Calculated properties

RbHgBi (space group P6_3/mmc, #194) by the RPA on a second structure type (on r2SCAN's orbitals) -> relative total energy of the half-Heusler polymorph in the random-phase approximation 194 meV atom⁻¹, absolute value of the energy difference ΔE with respect to the half-Heusler (C1_b) polymorph in the random-phase approximation 194 meV atom⁻¹
RhPdAs (space group P4/nmm) by the RPA on a second structure type (on r2SCAN's orbitals) -> relative total energy of the half-Heusler polymorph in the random-phase approximation 115 meV atom⁻¹
LiScSn (space group P4/nmm, #129) by the RPA on a second structure type (on r2SCAN's orbitals) -> relative total energy of the half-Heusler polymorph in the random-phase approximation 138 meV atom⁻¹, absolute value of the energy difference ΔE with respect to the half-Heusler (C1_b) polymorph in the random-phase approximation 138 meV atom⁻¹